Computed values

crystal  space group  case  theory  specific surface energy [J m⁻²]
La6NO5(010) surface  C2/m  10.9 Å film  MACE-MPA-0 (machine-learned potential)  1.0
PtS2 (platinum sulfide)  Fd-3m  (001) surface plane, 5.0 Å film  MACE-MPA-0+D3(BJ) (machine-learned potential)  1.1